Simulation summary

compound & symmetry & system & functional & remark & result \\
\hline
clean RuAl(110) slab & - & surface Ru atom (bonded to 6 Al and 4 Ru, and to N of the adsorbate; 0.3 Å above the adsorbate-free surface's top heavy atom; one of 2 alike) beside intact adsorbed ZrCp(NMe2)3, surface concentration Γ = 1.00 nm⁻² & RPBE ΔSCF on r2SCAN+rVV10 geometries & its lab check passed, but had no case like this & Ru 3d5/2 binding energy shift relative to the substrate peak 0.28 eV \\
SeEt2 adsorbed on α-cristobalite SiO2(101) with 4.9 single silanols per nm² & - & coverage 0.61 per nm², intact & HSE06-D3//r2SCAN+rVV10 & the same calculation in r2SCAN+rVV10 missed its lab check & Ead (negative values indicate attraction to the surface) -0.82 eV \\
atomic nitrogen adsorbed on the clean (111) facet of Ir & - & at an adsorbate coverage of 0.98 per square nanometre & vdW-DF2 & - & shortest bond length between an N atom of the adsorbate and an Ir atom of the surface 1.98 Å \\
amorphous In-Ga-Zn oxide (In:Ga:Zn = 1:1:2) & - & O atom (bonded to 1 In, 1 Ga and 1 Zn; 2.58 Å from the defect) at an O vacancy holding one H (charge -1; as H on metal; the missing O was bonded to 1 Ga and 2 Zn; nearest metals Zn at 1.6 Å, Zn at 1.9 Å, Ga at 2.0 Å, Zn at 2.9 Å and Ga at 3.3 Å) & LAK on r2SCAN geometries & such values missed their lab check; a learned potential made the glass; it may ionize in a larger cell; metals trap two of the electrons, and in HSE06 such forms are almost never as stable as charge +1 & nuclear quadrupole coupling constant C_Q of ¹⁷O 4.76 MHz \\
amorphous InGaZnO4 of low density (5.24 g/cm³) & - & O atom (bonded to 2 In, 1 Ga and 1 Zn; 3.87 Å from the defect) at interstitial H (charge +1; as a hydroxyl; nearest metals Zn at 2.4 Å, In at 2.5 Å, In at 2.7 Å, In at 2.7 Å and Zn at 3.6 Å) & DFT-r2SCAN & such values missed their lab check; a learned potential made the glass & nuclear quadrupole coupling constant C_Q of ¹⁷O 5.09 MHz; quadrupolar asymmetry 0.16 \\
Si₂H₆ over a complete fcc-hollow H adlayer on Ru(0001) & - & undissociated, 0.99 molecules/nm² & r2SCAN+rVV10 & - & surface preparation energy (distortion to the adsorption geometry) 0.00 eV; ΔE_def of the adsorbate 0.05 eV; interaction energy of the strained adsorbate and surface in the distortion/interaction analysis -0.37 eV; nonlocal vdW term of the adsorption energy -0.28 eV \\
NbF₄···SiCl₃F product complex formed by gas-phase abstraction from NbF₅ by SiCl₃ & - & spin multiplicity 2 & PW6B95-D3(BJ)//ωB97X-D3(BJ) & not checked against measurements & relative enthalpy at 298 K (vs. separated reactants) -148.0 kJ/mol \\
SrTiO₃ perovskite & - & (111) thin film, +2% in-plane biaxial strain, Cc symmetry & r2SCAN+rVV10 & not checked against measurements; functionals give different space groups & average bond length at the Sr sites 2.762 Å; minimum first-shell bond length R_min of Sr 2.627 Å; effective number of nearest neighbors around Sr 11.4; maximum Sr displacement from the ideal position 0.11 Å; average bond length at the Ti sites 1.952 Å; minimum first-shell bond length R_min of Ti 1.879 Å \\
the reaction HCOOH* → HCOO* + H* on Mo(110) precovered with 1.7 PhEt per nm² & - & 1.75 nm² cell, PhEt: ethylbenzene & optB88-vdW//rev-vdW-DF2 & the same calculation in rev-vdW-DF2 missed its lab check on clean surfaces' barriers; the search may have missed a lower arrangement of the layer & forward barrier Ea,fwd, referenced to the adsorbed reactant 0.66 eV; activation barrier for the back reaction starting from separately adsorbed products 1.85 eV \\
PH₃ on the monoclinic HfO₂(1̄11) facet, hydroxylated with 2.3 terminal and 2.3 bridging OH per nm² and carrying 2.3 H₂O per nm² & - & undissociated, 0.76 molecules/nm² & r2SCAN+rVV10 & - & surface preparation energy (distortion to the adsorption geometry) 0.11 eV; ΔE_def of the adsorbate 0.04 eV; interaction energy of the strained adsorbate and surface in the distortion/interaction analysis -0.82 eV; nonlocal vdW term of the adsorption energy -0.22 eV; ΔZPE_ads 0.08 eV; largest harmonic wavenumber of the adsorbed species 2464 cm-1 \\
Si(100)-(2×1) slab fully F-capped at the dimers, one F per dimer atom & - & etch step (*O)2(*SiF)SiF + F(g) → (*O)(*SiF)SiF2 + *O• (F• breaking the Si-O back bond, from the Si side; O inserted in two of its back bonds), surface area of 1.18 nm² per cell & rev-vdW-DF2//r2SCAN+rVV10 & r2SCAN+rVV10 missed its lab check on barriers; a barrierless path may exist; its electronic state is in doubt; other bonds change too; semilocal DFT tends to lower or remove radicals' barriers; the saddle covers only a later part of the step; the saddle covers only part of the step & reverse reaction barrier 1.24 eV \\
hydroxylated m-ZrO₂(1̄11) (4.5 μ-OH per nm²) & - & band of the symmetric C-H stretch of CH3 bonded to Si (3 modes per cell) at the reacting site after the step O-H* + SiMe3(NMe2) → O-SiMe3* + HNMe2, in-plane cell area of 1.3 nm² & rev-vdW-DF2 & not checked against measurements; the product may have lower forms & absolute IR intensity A per cell (E-field perpendicular to the surface) 2.1 km/mol \\
NiAl & Pm3̄m & under equibiaxial tensile strain in the (100) plane, relaxed along the normal & DFT-PBEsol & past the first instability in r2SCAN & average in-plane true stress at 8% biaxial strain 14.9 GPa; average in-plane true stress at 10% biaxial strain 18.3 GPa; average in-plane true stress at 12% biaxial strain 21.4 GPa; average in-plane true stress at 14% biaxial strain 24.0 GPa; average in-plane true stress at 16% biaxial strain 26.1 GPa; average in-plane true stress at 18% biaxial strain 27.7 GPa \\
(0001) face of beta-Si₃N₄ carrying 6.0 NH₂ sites and 6.0 NH sites per nm² & - & band of the N-H stretch of NH bonded to two Si (the higher in wavenumber of 2 such; one mode per cell) at the reacting site after the step N-H* + Hf(OMe)4 → N-Hf(OMe)3* + MeOH, in-plane cell area of 1.5 nm² & rev-vdW-DF2 & the product may have lower forms & avg. bond length (stretching bonds) 1.024 Å \\
alpha-Al₂O₃ & R3̄c & C-for-Al substitution paired with a N-for-O substitution, q = +1, S = 1/2, approximately C1 symmetry & PBEsol on HSE06 geometries & this charge is never the stable one & summed spin population Σρ(Al) 0.01 electrons; summed spin population Σρ(C) 0.01 electrons; summed spin population Σρ(N) 0.48 electrons; summed spin population Σρ(O) 0.49 electrons \\
adsorbate-free Cu(111) & - & reaction SiH4 → SiH3* + H* (dissociative adsorption), A = 0.88 nm² per surface cell & transition-state theory on rev-vdW-DF2//r2SCAN+rVV10 & r2SCAN+rVV10 missed its lab check on barriers & log10 r (r in s⁻¹ per free site), from the gas phase at 1 Torr and 300 °C 4.9; log10 r (r in s⁻¹ per free site), from the gas phase at 1 Torr and 400 °C 4.6 \\
free-standing (010) slab of monoclinic (P21/c) Hf₀.₅Zr₀.₅O₂ with 6 cation layers & - & cations ordered in alternating Hf and Zr planes, 1 HCl per surface, in-plane cell area 27 Å² & one-shot HSE06 on r2SCAN+rVV10 orbitals and geometries & not checked against measurements; sensitive to the arrangement of H; the k-mesh can miss a band edge & electron affinity from the bulk band edge for the surface with the higher vacuum level 3.65 eV; EA (bulk band edge, lower-vacuum-level surface) 3.62 eV \\
pair of neutral In and Ba atoms in vacuum & - & lowest electronic state found, relative to the separated-atom limit & scalar-relativistic CCSD(T) & not checked against measurements & V(r = 1.6 Å) 32.77 eV; V(r = 1.8 Å) 16.83 eV; V(r = 2 Å) 8.693 eV; V(r = 2.2 Å) 4.475 eV; V(r = 2.4 Å) 2.126 eV; V(r = 2.6 Å) 0.789 eV \\
paired Mg_Ga and O_N substituents at the 180° DW on (101̄0) in wz-GaN & - & zigzag IDB*, q = 0, defect sites (0.333, 0.667, 0) and (-0.333, 0.333, 0) in the nonpolar parent cell, 1 defect per 99 Å² & r2SCAN+rVV10 & - & distance from O to its nearest bonded neighbor in the preferred domain 1.98 Å; net Bader charge of O in the lower-energy domain -1.42 e \\
an isolated pair of neutral In and Re atoms & - & lowest electronic state found, head-on collision, by centre-of-mass energy & scalar-relativistic PBE0 & not checked against measurements; lacks spin-orbit coupling, which matters here & r_min at 1 eV 2.136 Å; r_min at 3 eV 1.998 Å; r_min at 10 eV 1.782 Å; r_min at 30 eV 1.535 Å; r_min at 100 eV 1.239 Å \\
RhIn3 & P42/mnm & r2SCAN structure & DFT-r2SCAN & - & a-axis ρ₀λ figure of merit in the constant-mean-free-path approximation 47.3 ×10⁻¹⁶ Ω m²; ρλ along the c axis at constant λ 32.5 ×10⁻¹⁶ Ω m²; ρ·λ (constant-MFP model, with ρ taken as 3/Tr σ) 41.0 ×10⁻¹⁶ Ω m² \\
180° DW on (101̄0) in wurtzite-type Al₀.₈₃₃Sc₀.₀₈₃Ga₀.₀₈₃N & - & zigzag IDB*, single disorder realization, 216 sites & r2SCAN+rVV10 & - & average length of the bonds formed by Al within a ferroelectric domain 1.895 Å; average length of the bonds formed by Sc within a ferroelectric domain 2.055 Å; average length of the bonds formed by Ga within a ferroelectric domain 1.950 Å; ⟨d(Al)⟩ at the DW 1.889 Å; ⟨d(Sc)⟩ at the DW 2.057 Å; ⟨d(Ga)⟩ at the DW 1.949 Å \\
Y-doped tetragonal (P42/nmc) ZrO₂ with Y on 6.25% of cation sites and compensating vacancies on 1.56% of O sites & - & in-plane cell vectors of the polar phase's (001) plane scaled by -3% biaxial strain, own orientation of lowest energy, one special quasi-random Zr₃₀Y₂O₆₃ cell & r2SCAN+rVV10 & not checked against measurements & tr(ε∞)/3 5.03 \\
4H-SiC(112̄0) covered with hydrogen except at the reacting site & - & loss peak (mostly the Si-H stretch of SiH bonded to three C; the lower in wavenumber of 2 such) in the infrared difference spectrum (after less before, reacting groups only, field normal to the surface, 20 cm-1 line width) of the step SiH4(g) → SiH3* + H* (at two bonded surface atoms (bare Si and bare C)), in-plane cell area of 1.1 nm² & r2SCAN+rVV10 & not checked against measurements; the product may have lower forms & decrease in IR intensity per cell (single-line equivalent, matched by peak height) 28 km/mol \\
HfSi & Pnma & 0.2 at% Hf above stoichiometry & PBEsol + transition-state theory with r2SCAN vibrations & the same calculation in r2SCAN missed its lab check on diffusion in compounds; a lower path may exist & Ea(Df.u., ∥ b, 300 °C) for net transport of whole formula units, non-tracer 1.89 eV; common logarithm of the b-axis net-transport diffusivity (not the tracer value) of whole formula units in cm²/s at 100 °C -30.6; common logarithm of the b-axis net-transport diffusivity (not the tracer value) of whole formula units in cm²/s at 300 °C -21.7; common logarithm of the b-axis net-transport diffusivity (not the tracer value) of whole formula units in cm²/s at 400 °C -19.2 \\
gas-phase reaction Hf(NMe2)3(OCH2CF3) → Hf(NMe2)3 + OCH2CF3 & - & - & a collision-limit estimate on CCSD(T)//PBE0-D3(BJ) & not checked against measurements & log10(k∞,max/s⁻¹) at 200 °C -39.3; log10(k∞,max/s⁻¹) at 300 °C -28.9; log10(k∞,max/s⁻¹) at 400 °C -21.6 \\
gaseous GeF4(PH3)⁺ & - & doublet, in loosely held pieces, cation of: tetrafluoro(phosphine)germanium & ωB97X-D3(BJ) & - & smallest Ge–F separation 1.684 Å; distance between the germanium and phosphorus atoms 4.268 Å \\
the gas-phase reaction SbMe2(NHMe) → SbMe2 + NHMe & - & - & PBE0-D3(BJ) & - & Sb-N bond length to the leaving ligand in the reactant 2.035 Å; sum of Wiberg-Mayer bond orders to the leaving ligand 0.87; compliance-based force constant of the bond that breaks 244 N/m; net charge on the dissociating ligand in the undissociated reactant from Bader analysis -0.53 e; non-ZPE-corrected dissociation energy to fragments in their unrelaxed geometries 253 kJ/mol \\